First-principles data

When W_{Ti} in Ti3AuH3 (Pm-3n) (1-in-12 replacement) is calculated with MS0, the electronic DOS in a window of about ±0.4 eV centered on the Fermi energy is 0.470 states/eV per atom. When V_{Ga}[0] (12-fold site) in Mg2La3Ga9 (C2/m) (calculated in a cell of 28 atoms) is calculated with DFT (PBEsol), the electronic DOS in a window of about ±0.4 eV centered on the Fermi energy is 0.419 states/eV per atom. When Ag substituting for Au in CoAuSn6 (R-3) (1 in 4) is calculated with r2SCAN+SOC, the electronic DOS in a window of about ±0.4 eV centered on the Fermi energy is 0.487 states/eV per atom. When HfZr2TiO8 (P-42m) is calculated with HSE06 hybrid DFT, the computed width of the largest electronic gap close to E_F is 5.104 eV and the computed gap between the highest occupied and lowest unoccupied levels is 5.104 eV.